- Cs2NaErCl6 in Fm-3m, hole self-trapping: r²SCAN+rVV10 self-trapping energy E_ST 0.93 eV, level position above the VBM 2.77 eV, lattice distortion energy 1.84 eV
- Na3SiSe4 in P21/c, self-trapped electron: r²SCAN+rVV10 self-trapping energy E_ST 1.06 eV, energy level below the conduction band minimum 1.97 eV, lattice distortion energy 0.91 eV, hopping barrier 0.49 eV
- Ga4SiO8 in C2/m, hole self-trapping: DFT (r2SCAN) self-trapping energy E_ST 0.70 eV, level position above the VBM 2.00 eV, lattice distortion energy 1.30 eV, hopping barrier 0.12 eV
- post-perovskite magnesium metagermanate in Cmcm, self-trapped electron polaron: DFT (r2SCAN) (remark: no self-trapped carrier was found) self-trapping energy E_ST 0.00 eV
- BaCaMgAsP in Cmc21, self-trapped electron polaron: r²SCAN+rVV10 (remark: no self-trapped carrier was found) self-trapping energy E_ST 0.00 eV
- zinc-blende ZnS in F-43m, hole self-trapping: DFT (r2SCAN) (remark: no self-trapped carrier was found) self-trapping energy E_ST 0.00 eV
- HoMoB4 in Pbam, self-trapped hole: DFT (r2SCAN) (remark: no self-trapped carrier was found) self-trapping energy E_ST 0.00 eV
- BaLaAuTeSe2 in Cmcm, self-trapped electron polaron: r²SCAN+rVV10 (remark: no self-trapped carrier was found) self-trapping energy E_ST 0.00 eV
- ottemannite tin sesquisulfide, self-trapped electron polaron: r²SCAN+rVV10 (remark: no self-trapped carrier was found) self-trapping energy E_ST 0.00 eV
- Ba2BiInSe5 in Cmc21, hole self-trapping: r²SCAN+rVV10 (remark: no self-trapped carrier was found) self-trapping energy E_ST 0.00 eV
- Mg2CdS3 in Fdd2, self-trapped electron: DFT (r2SCAN) (remark: no self-trapped carrier was found) self-trapping energy E_ST 0.00 eV
- 2H-tungsten ditelluride in P63/mmc, self-trapped electron polaron: r²SCAN+rVV10 (remark: no self-trapped carrier was found) self-trapping energy E_ST 0.00 eV
- InSiTe3 in C2/m, self-trapped electron polaron: r²SCAN+rVV10 (remark: no self-trapped carrier was found) self-trapping energy E_ST 0.00 eV
- chalcopyrite silver aluminum selenide in I-42d, self-trapped electron polaron: DFT (r2SCAN) (remark: no self-trapped carrier was found) self-trapping energy E_ST 0.00 eV
- MgBe2S3 in Cc, hole self-trapping: DFT (r2SCAN) self-trapping energy E_ST 0.01 eV, level position above the VBM 1.01 eV, lattice distortion energy 1.00 eV
- AsSe2 in C2, self-trapped electron polaron: r²SCAN+rVV10 self-trapping energy E_ST 0.11 eV, energy level below the conduction band minimum 0.78 eV, lattice distortion energy 0.67 eV
- CaWO4 in I41/a, self-trapped electron: DFT (r2SCAN) self-trapping energy E_ST 0.81 eV, energy level below the conduction band minimum 1.87 eV, lattice distortion energy 1.06 eV, hopping barrier 0.31 eV
- La6MoO12 in R-3, self-trapped electron polaron: DFT (r2SCAN) self-trapping energy E_ST 0.79 eV, energy level below the conduction band minimum 1.70 eV, lattice distortion energy 0.91 eV
- Ba2Sn3O8 in C2/m, self-trapped electron polaron: DFT (r2SCAN) (remark: no self-trapped carrier was found) self-trapping energy E_ST 0.00 eV
- AgAlGe2O6 in C2/c, hole self-trapping: DFT (r2SCAN) self-trapping energy E_ST 0.72 eV, level position above the VBM 1.64 eV, lattice distortion energy 0.92 eV, hopping barrier 0.28 eV
- cuspidine-type Pr4Ga2O9, self-trapped electron polaron: DFT (r2SCAN) self-trapping energy E_ST 0.32 eV, energy level below the conduction band minimum 2.05 eV, lattice distortion energy 1.73 eV
- TiGe2O6 in C2/c, hole self-trapping: DFT (r2SCAN) self-trapping energy E_ST 0.80 eV, level position above the VBM 2.44 eV, lattice distortion energy 1.56 eV, hopping barrier 0.36 eV
- NaCa2Si3O8(OH) in P-1, self-trapped hole: DFT (r2SCAN) self-trapping energy E_ST 1.15 eV, level position above the VBM 2.47 eV, lattice distortion energy 1.32 eV, hopping barrier 0.43 eV
- ordered AgGa0.5Al0.5Se2 in I-4, self-trapped electron polaron: r²SCAN+rVV10 (remark: no self-trapped carrier was found) self-trapping energy E_ST 0.00 eV